Calculated properties

selenospinel Rh₂CuSe₄, -0.5% isotropic strain within the (110) plane
functional: GGA-PBEsol
volume: 19.0 Å³/atom